{"compound": "In2Al3As2Sb3", "space_group": "Cm", "system": "neutral Al vacancy (site 1 of 3), 30-atom cell", "method": "GGA-PBEsol", "theoretical largest gap near E_F [eV]": 0.303, "theoretical energy gap between occupied and unoccupied states [eV]": 0.000}